formula & functional & remark & tungsten-iodine distance in the activated complex (bond being broken) [Å] & rigid-slab imaginary frequency at the first-order saddle point, given as a positive number [cm⁻¹] & Bader charge on the adsorbate in the transition state (net) [e] & zero-point energy contribution to the forward activation barrier [eV] \\
\hline
WI$_4$* → WI$_3$* + I* on the Si-terminated tetragonal WSi$_2$(112) surface & rev-vdW-DF2 & the surface itself rearranges & 3.39 & 35 & -0.88 & 0.00 \\